{"formula": "iridium monosilicide (IrSi)", "sg": "Pnma, no. 62", "case": "Ir–Si vacancy pair", "xc": "PBEsol", "remark": "the same calculation in r2SCAN missed its lab check on diffusion in compounds; the perfect crystal would probably distort at 0 K; a lower path may exist; the crystal distorts easily, so it may depend on the cell; may not be converged with the cell's size", "sum of defect formation energy and migration barrier along a, stoichiometric crystal at 300 °C [eV]": 5.17, "total diffusion barrier along the b axis including defect formation, at stoichiometry and 300 °C [eV]": 4.77, "c-axis diffusion activation energy Q, E_f + E_m, stoichiometric composition at 300 °C [eV]": 5.17}